DFT results

We ran vdW-DF2 on TiMo3Se2Te6 (P3m1) and found that its E_form is -0.34 eV/atom.